DFT results

## Cs2Np2PuTe6 (space group C2/m, #12)
r²SCAN+rVV10 results
shortest Pu–Te distance: 3.09 Å
shortest Np–Te distance: 3.13 Å
shortest Cs–Te distance: 3.80 Å